aqueous [V(C2H5NO2)(OH)(H2O)4]²⁺, octahedral, triplet, ligand bound by 1 carboxyl O, protonated at amine N; ligand, in any protonation state: glycinate; ωB97M-V/SMD//B3LYP-D4 with no outer waters; HOMO energy: -9.703 eV; LUMO energy (may be a diffuse state): -0.118 eV; continuum solvation energy: -891.1 kJ/mol; dipole moment (about the center of mass): 15.86 D
aqueous [Zr(C2H3O3)(OH)(H2O)5]²⁺ ion, dodecahedral, singlet, ligand bound by 1 alcohol OH and 1 carboxyl O, protonated at coordinated alcohol O; ligand, in any protonation state: glycolate; ωB97M-V/SMD//B3LYP-D4 with no outer waters; HOMO energy: -10.721 eV; LUMO energy (may be a diffuse state): 0.359 eV; continuum solvation energy: -1035.5 kJ/mol; dipole moment (about the center of mass): 23.50 D
[Ce(C3H2O4)(OH)(H2O)4]+ (solvent: water), distorted pentagonal bipyramidal, singlet, ligand bound by 2 carboxyl O; ligand, in any protonation state: malonate; ωB97M-V/SMD//B3LYP-D4 with no outer waters; HOMO energy: -10.173 eV; LUMO energy (may be a diffuse state): -1.757 eV; continuum solvation energy: -576.1 kJ/mol; dipole moment (about the center of mass): 27.89 D
aqueous [Fe(NH2OH)2(H2O)4]²⁺ ion, octahedral, quintet, ligand bound by 1 O on N and 1 amine N, protonated at O on N and amine N; ligand, in any protonation state: hydroxylamine; ωB97M-V/SMD//B3LYP-D4 with no outer waters; HOMO energy: -8.757 eV; LUMO energy (may be a diffuse state): 0.397 eV; continuum solvation energy: -888.5 kJ/mol; dipole moment (about the center of mass): 10.59 D